DFT results

With DFT-r2SCAN, we obtain for substitutional Li on the Al site (Li(Al)) in ordered Ga0.125Al0.875N (Cm) (ordered alloy, Wyckoff position 2a, coordinated by 4 N at an average distance of 1.90 Å) a Bader charge on Li for defect charge state q = -2 of 0.87 e.
With r2SCAN+rVV10, we obtain for substitutional Li on the Sb site (Li(Sb)) in stibnite antimony(III) sulfide (Pnma) (4c Wyckoff site, 6 S neighbors, mean distance 2.84 Å) a Bader charge on Li for defect charge state q = 0 of 0.91 e and a Bader charge on Li for defect charge state q = -2 of 0.90 e.